First-principles data

## CaYPd6 in P4/mmm, neutral missing palladium atom (next to 8 Pd and 4 Y), pure-element reservoirs, 32-atom supercell
r2SCAN meta-GGA results
energy of formation: 1.38 eV

## HfAlC2 in P4/mmm, neutral aluminum on the hafnium site, pure-element reservoirs, 32-atom supercell
MS-PBEl results
remark: doubtful: it includes the strain energy of another functional's geometry
energy of formation: 2.56 eV

## SrAu4Sb in F-43m, neutral antimony on the gold site, pure-element reservoirs, 24-atom supercell
MACE-MPA-0 (machine-learned potential) results
energy of formation: 0.52 eV

## CuAl7 in P4/mmm, neutral Cu-on-Al antisite (site 4 of 4), 32-atom cell, Al-rich
r2SCAN meta-GGA results
remark: doubtful
energy of formation: -0.16 eV